[PET-OMAD-S (machine-learned potential)] PdAl2 (#189): bulk modulus K = 127 GPa
[PBEsol] ordered Cd0.25Zn0.75O (#160): bulk modulus K = 130 GPa
[PET-OMat-S (machine-learned potential)] Cu2B2S3Se (#5): bulk modulus K = 107 GPa
[PBEsol] Ba2GaSn (#38): bulk modulus K = 27 GPa
[PBEsol] Sc3Ru2Al (P4/mmm): bulk modulus K = 120 GPa
[PET-MAD-S 1.6 (machine-learned potential)] ZrTiMoCu (#216): bulk modulus K = 134 GPa
[Stillinger-Weber (force field)] Cd4Hg2S3Te3 (Cm): bulk modulus K = 51 GPa
[PET-OMAD-S (machine-learned potential)] Ag2PbSiS2Se2 (Fmm2): bulk modulus K = 50 GPa
[r2SCAN] hcp scandium (#194): bulk modulus K = 55 GPa; vs experiment: bulk modulus 56.7 GPa (298 K)
[rVV10] AlGaTe3 (#36): bulk modulus K = 31 GPa
[PET-OMAD-S+D3(BJ) (machine-learned potential)] CsSbTe2 (#166): bulk modulus K = 32 GPa
[PET-MAD-S 1.6 (machine-learned potential)] ordered Mg0.8Cd0.2O (#87): bulk modulus K = 153 GPa
[PBEsol] Ba3MgZn2Cu6 (#12): bulk modulus K = 48 GPa
[Stillinger-Weber (force field)] Hg2Cd2Se3Te (#6): bulk modulus K = 49 GPa
[PBEsol] Fe4Pd6ZnAg (#139): bulk modulus K = 179 GPa
[PBEsol] Sr8CoIrAu2 (#139): bulk modulus K = 29 GPa
[PBEsol] Hf3Ru2Ni (#123): bulk modulus K = 193 GPa
[rVV10] Bi2Sb2SeSTe4 (#10): bulk modulus K = 34 GPa
[PBEsol] Ga3AlP2As2 (#35): bulk modulus K = 77 GPa
[MACE-MPA-0+D3(BJ) (machine-learned potential)] SnGe2As3 (#8): bulk modulus K = 40 GPa
[rev-vdW-DF2] TiNbSe4 (#164): bulk modulus K = 40 GPa
[MACE-MPA-0 (machine-learned potential)] Be3Cu5S6Se2 (#156): bulk modulus K = 76 GPa
[PBEsol] SrYPt2Zn2 (#164): bulk modulus K = 75 GPa
[HSE06+D3(BJ)] MgThBr6 (C2/m): bulk modulus K = 21 GPa